DFT results

crystal; space group; functional; average DOS within approximately ±0.4 eV of the Fermi level [states/eV per atom]
orthorhombic ordered CaAl3.5Ga0.5; #21; optB88-vdW; 0.327